{"formula": "CaLaMn2Ge4", "sg": "I-4m2", "xc": "DFT-r2SCAN", "E_form [eV/atom]": -0.58}
{"formula": "K2NiF4-type Rb2MgF4", "xc": "r2SCAN0", "calculated band gap [eV]": 9.93}
{"formula": "Cs4Sb2S5", "sg": "No. 5", "xc": "r2SCAN+rVV10", "mean atomic volume [A^3/atom]": 38.3}
{"formula": "Cs4VP2F2", "sg": "No. 139", "xc": "DFT-r2SCAN", "remark": "the magnetic order is undecided", "net magnetization [μB/atom]": 0.11}
{"formula": "LiMn2Br2Cl4", "sg": "P1", "xc": "r2SCAN+rVV10", "highest magnetic moment on any atom [μB]": 4.31, "magnetization [T]": 0.51, "FM stabilisation energy against the most favourable competing order [meV per magnetic atom]": 3.6}
{"formula": "Co2BeSi", "sg": "No. 225", "case": "double counting: fixed, kelvin: 600", "xc": "PBEsol+DMFT at 600 K with a fixed double counting, paramagnetic", "Eg (DMFT, paramagnetic) [eV]": 0.0, "DMFT mass renormalization": 1.3, "DMFT-calculated electronic heat capacity coefficient per f.u. [mJ/(mol K²)]": 4.1, "largest screened local moment along one axis from paramagnetic DMFT [μB]": 0.1, "largest instantaneous local magnetic moment along one axis from DMFT [μB]": 1.29}
{"formula": "Al2Se3", "sg": "No. 9", "experiment": "band gap 3.1 eV (α, monoclinic)", "xc": "r2SCANh", "calculated band gap [eV]": 3.10}
{"formula": "CdSiO3", "sg": "No. 148", "xc": "DFT-r2SCAN", "net magnetization [μB/atom]": 0.00}
{"formula": "chalcopyrite CuGaTe2", "sg": "No. 122", "experiment": "band gap 1.18 eV (chalcopyrite)", "xc": "HSEsol", "calculated band gap [eV]": 1.40}
{"formula": "Th(CO3)(TeO3)", "sg": "No. 14", "xc": "DFT-r2SCAN", "ρ [g/cc]": 5.56, "E_hull (compound itself excluded from the hull) [meV per atom]": 17, "atomisation energy per atom [eV/atom]": 5.89}
{"formula": "NaCuCr2Se4", "sg": "No. 160", "xc": "r2SCAN+rVV10", "remark": "the magnetic order is undecided", "highest magnetic moment on any atom [μB]": 2.96, "magnetization [T]": 0.00, "FM stabilisation energy against the most favourable competing order [meV per magnetic atom]": -1}
{"formula": "HgCN2", "sg": "No. 14", "xc": "r2SCAN+D4", "calculated band gap [eV]": 2.26}
{"formula": "Sr2NiFe2N3", "sg": "No. 15", "xc": "DFT-PBE", "mean atomic volume [A^3/atom]": 14.9}
{"formula": "Rb2ZnSiTe4", "sg": "No. 5", "xc": "DFT-r2SCAN", "ρ [g/cc]": 4.19, "E_hull (compound itself excluded from the hull) [meV per atom]": 9, "atomisation energy per atom [eV/atom]": 2.84}
{"formula": "LaSeBr", "sg": "No. 14", "xc": "the Bethe-Salpeter equation (on r2SCAN's bands)", "S1 exciton binding energy (BSE) [eV]": 0.535, "first bright exciton energy above S1 [meV]": 0.000, "splitting between the lowest singlet and the first non-dark singlet [meV]": 0.000, "total oscillator strength f_tot of the first bright exciton [per nm³]": 0.98, "f_osc (first bright exciton, optimal polarization) [per nm³]": 2.9, "singlet–triplet exchange splitting of the lowest exciton [meV]": 67.3}
{"formula": "SrTaF7", "sg": "P21/m", "xc": "DFT-HSE06", "calculated band gap [eV]": 7.89}